Simulation summary

## baddeleyite (ZrO2), magnesium-for-zirconium substitution next to a carbon-for-oxygen substitution
DFT-HSE06 results
remark: the host may rearrange around C_O–Mg_Zr(+6); C_O–Mg_Zr(+6) may not be converged
spin magnetic moment in the +6 charge state: 0 Bohr magnetons

## chalcopyrite MgSnAs2(110) slab, MgSnAs2 termination above MgSnAs2, from the bulk band edges
r²SCAN+rVV10 results
CBM depth below vacuum: 4.33 eV

## La3RhO6(10-11) slab [R-3, #148], a half layer of Rh termination above 2 O, from the bulk band edges
DFT-HSE06 results
CBM depth below vacuum: 1.72 eV

## GeSb4Te6S [P-3m1], (0001) surface, ending in Te over Sb and S, from the bulk band edges
DFT-HSE06 results
ionisation energy: 4.70 eV